First-principles data

- Ni(CH3CH(CH3)NCHCHNC(CH3)CH3) adsorbate on Ni2Al3(10-11) with Al termination: optB88-vdW//rev-vdW-DF2 (remark: the same calculation in rev-vdW-DF2 missed its lab check) energy of formation from Ni(s), CH4(g), NH3(g) and H2(g) 4.91 eV
- HCO on acac-precovered Rh(111) (1.9 acac/nm²), 1.57 nm² cell, acac: acetylacetonate: rev-vdW-DF2 (remark: this method missed its lab check on clean surfaces) E_f [CH4(g)/H2O(g)/H2(g) reference] 1.26 eV
- CH3C(C)NH2 adsorbed on Co/Si-terminated CoSi2(110): RPBE//rev-vdW-DF2 (remark: the same calculation in rev-vdW-DF2 missed its lab check) E_f [CH4(g)/NH3(g)/H2(g) reference] 3.89 eV
- Ir(100) with adsorbed OCHC(C)CHO: optB88-vdW//rev-vdW-DF2 (remark: the same calculation in rev-vdW-DF2 missed its lab check) E_f [CH4(g)/H2O(g)/H2(g) reference] 4.45 eV
- Pt(111) with adsorbed Pt(C2H5)F5: RPBE//rev-vdW-DF2 (remark: the same calculation in rev-vdW-DF2 missed its lab check) energy of formation from Pt(s), CH4(g), HF(g) and H2(g) 6.37 eV
- Cl_O defect in a-In-Ga-Zn-O with a cation ratio of In:Ga:Zn = 3:1:1, parent site O, CN = 3: Ga 1.83 Å, In 2.07 Å, In 2.20 Å, Fermi level: CBM, references: ½Cl2, ½O2: HSE06 (remark: a learned potential made the glass; not checked against measurements; one site in one model; includes a lasting rearrangement of the glass) defect formation energy, q = +1 0.66 eV
- Ni(CH2CHCH2)Cp adsorbed on Ni-terminated δ-Ni2Si(100) (axes b < a < c) precovered with 22.9 Ni per nm², A = 1.05 nm²: r²SCAN+rVV10//rev-vdW-DF2 (remark: the same calculation in rev-vdW-DF2 missed its lab check on clean surfaces) E_f relative to CpNi(allyl)(g) -4.05 eV, weakening of adsorption relative to the clean surface (positive if weaker) -0.48 eV
- interstitial oxygen near the interface between amorphous HfO2 and monolayer MoS2, 3.7 Å into the amorphous HfO2 from interface 2, bonded to 1 Hf + 1 O at charge +1, bonded to 3 Hf at charge -2, Fermi level at the VBM of monolayer MoS2, against O2 molecules: HISS (remark: one site in one model; its depth differs with its charge; not checked against measurements) formation energy (q = +1) 1.04 eV, formation energy (q = -2) 3.64 eV
- CH2CHCH adsorbed on Al/Rh-terminated RhAl(110) precovered with 3.0 I per nm², 1.01 nm² cell: RPBE//rev-vdW-DF2 (remark: the same calculation in rev-vdW-DF2 missed its lab check on clean surfaces) energy of formation from CH4(g) and H2(g) 4.29 eV, weakening of adsorption relative to the clean surface (positive if weaker) -0.01 eV
- interstitial O near the interface of amorphous La2O3 on amorphous SiO2, 4.4 Å into the amorphous La2O3 from interface 1, bonded to 2 La + 1 Si at charge +2, bonded to 2 La + 1 Si at charge -2, Fermi level at the VBM of amorphous La2O3, against O2 molecules: HISS (remark: one site in one model; the defect moves or rebonds away from this site; not checked against measurements) formation energy (q = 0) -0.33 eV
- Si on C's site near the interface of Al2O3 on 4H-SiC(0001), 0.5 Å into the 4H-SiC from interface 2, the C face, (000-1), of 4H-SiC against Al2O3, at a site bonded to 1 O + 3 Si, Fermi level at the VBM of 4H-SiC, against Si and graphite: HSE06 (remark: one site in one model; involves a charge that breaks a bond of the interface's own; not converged with the cell's size; not checked against measurements) formation energy (q = -1) 2.83 eV
- SiHI2 adsorbed on a CoSi(100) surface terminated by cobalt and silicon and already carrying 1.9 cyclopentadienyl ligands per square nanometer, A = 1.56 nm²: rev-vdW-DF2 (remark: this method missed its lab check on clean surfaces) E_f [HI(g)/SiH4(g)/H2(g) reference] -3.61 eV
- adsorbed SiH on Si-terminated Mo3Si(110) carrying 17.7 pre-adsorbed F per nm², A = 1.35 nm²: rev-vdW-DF2 (remark: this method missed its lab check on clean surfaces; the surface itself rearranges; the layer rearranges into a higher form than its reference, and a lower one may exist; an adsorbed state may be short-lived) energy of formation from SiH4(g) and H2(g) 1.76 eV, weakening of adsorption relative to the clean surface (positive if weaker) 2.44 eV
- SiH3SiH2 on Ni/Si-terminated NiSi(111) + 1.9 dmap/nm² precoverage, 1.54 nm² cell, dmap: 1-dimethylamino-2-propoxide: RPBE//rev-vdW-DF2 (remark: the same calculation in rev-vdW-DF2 missed its lab check on clean surfaces; the layer has a lower arrangement that the search missed) energy of formation from SiH4(g) and H2(g) -0.18 eV
- interstitial C near the interface of amorphous Al2O3 on amorphous InGaZn4O7, 3.5 Å into the amorphous InGaZn4O7 from interface 2, bonded to 3 O at charge +4, bonded to 1 In + 2 O at charge +2, Fermi level at the VBM of amorphous InGaZn4O7, against graphite: r2SCAN (remark: one site in one model; includes a wider rearrangement of the stack; not checked against measurements) formation energy (q = +3) -0.52 eV, formation energy (q = +2) -0.70 eV
- CH2CH2I(ads) on CH2CHCH2-precovered Ru(0001) with a CH2CHCH2 areal density of 2.9 × 10^14 cm⁻², A = 1.02 nm²: RPBE//rev-vdW-DF2 (remark: the same calculation in rev-vdW-DF2 missed its lab check on clean surfaces; an adsorbed state may be short-lived) E_f [CH4(g)/HI(g)/H2(g) reference] 3.03 eV